Computed values

* InAl3O6 (space group R3), N(O) defect (4-fold site), 8.33% N-doped: HSE06@PBE computed maximum gap around the Fermi energy 2.151 eV, computed occupied-unoccupied gap 1.806 eV, net magnetic moment of the simulation cell (spin only) 1 μB, max. atomic spin moment ms 0.264 μB
* tetragonal ZrO2: HSE06@PBE computed maximum gap around the Fermi energy 6.097 eV, computed occupied-unoccupied gap 6.097 eV [experiment: band gap 5.8 eV (tetragonal)]
* β-Sn3N4, Ga(Sn) defect, 1-in-12 replacement: SCAN (remark: doubtful: the run may have ended in a false, metastable or unconverged electronic or spin state) computed maximum gap around the Fermi energy 0.751 eV [experiment: undoped Sn3N4 (γ, spinel, Fd-3m): band gap 1.55 eV]
* RbO3Cl (space group R3m), neutral Cl vacancy, 35-atom cell: r2SCAN computed maximum gap around the Fermi energy 2.791 eV, computed occupied-unoccupied gap 1.934 eV
* Sn4S7Se (space group R3m), Ga substituting for Sn (next to 6 S), 1 in 8: PBE (remark: doubtful) computed maximum gap around the Fermi energy 0.888 eV
* YSc3InN5 (space group R3m): vdW-DF computed maximum gap around the Fermi energy 0.639 eV, computed occupied-unoccupied gap 0.639 eV
* MgHg2ZnS4 (space group Pmm2): PBE computed maximum gap around the Fermi energy 0.750 eV, computed occupied-unoccupied gap 0.750 eV
* TiSi3O8 (space group Immm): PBE0 computed maximum gap around the Fermi energy 4.388 eV, computed occupied-unoccupied gap 4.388 eV